First-principles data

wurtzite AlN (space group No. 186), (Ca_Al + Zn_Al) complex, charge 0, spin 1, about C1 symmetry, nucleus: Zn with 4 N at 1.98 to 2.04 Å, part of the defect, 3.96 Å from the atom with the most spin
functional: PBEsol on HSE06 geometries
quadrupole coupling eQVzz/h of ⁶⁷Zn: 21.2 MHz
net spin on the atom (in its Voronoi cell): 0.055 electrons